NaCrO2 (C2/m), -1.5% biaxial strain in the (001) plane / LDA / magnetic moment 0.00 μB/atom
tetragonal ScInN₂ (P4/mmm) / GW (G0W0@PBE) / calculated band gap 0.80 eV
trigonal Au₅Ag₆Al₃ (P3m1) / PBEsol / density of states within about 0.4 eV of the Fermi level 0.260 states/eV per atom
tetragonal RuNiAl₂ (P4/mmm) / PBEsol (remark: without LO-TO splitting) / highest zone-center phonon 386 cm-1